With r2SCAN, we obtain for LiMgBO$_{3}$ (P2$_{1}$3) a calculated lowest direct bandgap of 5.84 eV.
With HSE06, we obtain for SrSn$_{3}$F$_{8}$ (P4mm) a calculated lowest direct bandgap of 3.90 eV.